Calculated properties

tetragonal BaAuAgGe$_2$ (barium gold silver germanide) (I-4m2) was studied in r2SCAN, where its volume equals 23 Å³ per atom.
Within PBEsol, the (100) surface plane of tetragonal AgCd$_2$AlSe$_4$ (silver cadmium aluminum selenide) (I-42m) (film thickness 15.0 Å) is found to have an ionization potential of 5.9 eV.
Neutral boron in an interstitial position in orthorhombic RuRhAl$_{12}$ intermetallic (Amm2) (28-site supercell, all Δμ = 0 relative to the elemental phases) was studied in PBEsol, where its formation energy equals 1.2 eV.
Within N12, Ni substituting for Pd (next to 4 Nb and 8 Pd) in ScNbPd6 (P4/mmm) (1 in 24) is found to have a substitution energy of 0.3 eV.
Within PBEsol, MnFe2PdNi2 (P4/mmm) is found to have a density of states within about 0.2 eV of the Fermi level of 0.793 states/eV per atom, a spin polarisation near the Fermi level of -37.32 %, a shear modulus (Hill average) of 85.09 GPa, a Young's modulus (Hill average) of 221.1 GPa, an elastic constant C11 of 319.5 GPa and an elastic constant C12 of 48.82 GPa.
Within optB88-vdW, a neutral tin-on-antimony antisite in monoclinic Sn$_2$BiSbSe$_5$ (Cm) (36-site supercell, all Δμ = 0 relative to the elemental phases) (remark: doubtful: it includes the strain energy of another functional's geometry) is found to have a formation energy of -0.4 eV.
tetragonal Rh$_4$Ni intermetallic (I4/m) was studied in rev-vdW-DF2 (remark: doubtful: it includes the strain energy of another functional's geometry), where its formation energy equals 0.0 eV per atom.
Within SCAN+rVV10, tetragonal TiMnIr$_2$Co$_2$Al$_2$ (P-4m2) is found to have a density of states within about 0.4 eV of the Fermi level of 0.259 states/eV per atom, a spin polarisation near the Fermi level of 55.11 % and a largest spin moment on one atom of 3.292 μB.